First-principles data

orthorhombic ordered Ta0.5Nb0.5Pd2 (Cmmm, No. 65) by r2SCAN+SOC (remark: doubtful: it includes the strain energy of another functional's geometry) → ΔE_mix vs. I4/mmm TaPd2 and I4/mmm NbPd2 -0.143 meV per atom